DFT results

At the PET-MAD-S 1.6 (machine-learned potential) level, ZrMoTe4 in Pmmn (remark: doubtful: it includes the strain energy of another functional's geometry) shows a formation energy per atom of -0.6 eV per atom.
At the DFT-HSE06 level, hexagonal WRu3 in P63/mmc shows an electronic DOS in a window of about ±0.2 eV centered on the Fermi energy of 0.858 states/eV per atom.
At the DFT-r2SCAN level, orthorhombic Li2Ni4As3P in Amm2 shows an incompressibility of 96 GPa.
According to DFT-r2SCAN, monoclinic K3In2GaO6 in C2/m has a formation energy per atom of -1.8 eV per atom.
At the DFT (LDA) level, CaAs2 in P21/m (remark: doubtful: it includes the strain energy of another functional's geometry) shows a formation energy per atom of -0.8 eV per atom.
According to PET-OMat-S (machine-learned potential), tetragonal AuAgAl2 in P4/mmm has a cell volume per atom of 17 Å^3/atom.
According to SOGGA, cubic Ni6In2N in Fm-3m has a cell volume per atom of 12 Å^3/atom.
At the DFT (LDA) level, CS2 in R-3c (at 8 GPa) shows a cell volume per atom of 16 Å^3/atom.
At the r2SCAN+SOC level, trigonal LaScN2 in P3m1 shows a calculated VBM–CBM gap of 0.3 eV.
According to HISS, Eu2Ag2Al in Immm has a net magnetic moment μ of 2.9 μB per atom.
According to DFT-r2SCAN, orthorhombic SrP in Immm (remark: without LO-TO splitting) has an ω_max(Γ) of 430 cm-1.
At the DFT-r2SCAN level, hexagonal Ti2P in P-62m shows a formation energy per atom of -1.2 eV per atom.
At the PET-OMat-S (machine-learned potential) level, tetragonal WMn2Pt in P4/mmm shows a lowest Γ-point phonon frequency excluding acoustic modes (imaginary reported as negative) of 100.8 cm-1.
According to DFT-r2SCAN, tetragonal BaHfN2 in P4/nmm has a cell volume per atom of 18 Å^3/atom.
At the MS-B86bl level, Ag5Al in P4/mmm (at 6 GPa) shows a calculated VBM–CBM gap of 0.0 eV.
At the HSEsol level, HfCu3Se2S2 in Cmm2 (remark: doubtful: it relaxed to a cell whose proportions differ from the given one's by over 8%) shows a calculated VBM–CBM gap of 0.0 eV.